First-principles data

ferroelectric orthorhombic hafnium oxide, La incorporated on the Hf sublattice complexed with Mg incorporated on the Hf sublattice, charge 0, spin 1/2, about C1 symmetry, nucleus: O with 3 Hf at 2.05 to 2.24 Å, 2.48 Å from the atom with the most spin
functional: PBEsol on HSE06 geometries
remark: the electron may be partly the host's own
isotropic ¹⁷O hyperfine coupling a: -16.1 MHz
axial ¹⁷O hyperfine coupling b (A∥ = a + 2b): -25.9 MHz
quadrupole coupling eQVzz/h of ¹⁷O: 2.03 MHz
net spin on the atom (in its Voronoi cell): 0.165 electrons

α-alumina (space group R-3c, #167), Ca incorporated on the Al sublattice complexed with N incorporated on the O sublattice, charge +1, spin 1/2, about C1 symmetry, nucleus: O with 1 N at 1.42 Å and 2 Al at 1.87 to 2.07 Å, 1.42 Å from the atom with the most spin
functional: PBEsol on HSE06 geometries
remark: this charge is never the stable one
isotropic ¹⁷O hyperfine coupling a: -4.15 MHz
axial ¹⁷O hyperfine coupling b (A∥ = a + 2b): -15.7 MHz
quadrupole coupling eQVzz/h of ¹⁷O: -12.9 MHz
net spin on the atom (in its Voronoi cell): 0.082 electrons

m-zirconia, Ge incorporated on the Zr sublattice complexed with a missing O atom, charge -1, spin 1/2, on the O site with 3 Zr at a mean 2.09 Å, about C1 symmetry, nucleus: O with 3 Zr at 2.08 to 2.16 Å, 2.97 Å from the atom with the most spin
functional: hybrid DFT (HSE06)
isotropic ¹⁷O hyperfine coupling a: -8.46 MHz
axial ¹⁷O hyperfine coupling b (A∥ = a + 2b): -1.23 MHz
quadrupole coupling eQVzz/h of ¹⁷O: 1.99 MHz
field-gradient asymmetry η: 0.31
net spin on the atom (in its Voronoi cell): 0.017 electrons
net s spin on the atom (in its PAW sphere): 0.001 electrons